Simulation summary

Calculations on hexagonal Sn2Se3Te (P-6m2) (constrained to the Ti2Se3Te lattice) with HSE06 yield a mean density of states in a window of roughly ±0.4 eV centred on E_F of 0.295 states/eV per atom.